Computed values

compound, symmetry, theory, HSE06 hydrogen interstitial migration energy for three-dimensional diffusion [eV]
Ga4SnO8, C2/m, "HSE06 (on a learned potential's structures, which DFT didn't relax again where its forces were small, with any size correction from that potential's own relaxations, and in HSE06's lattice)", 1.77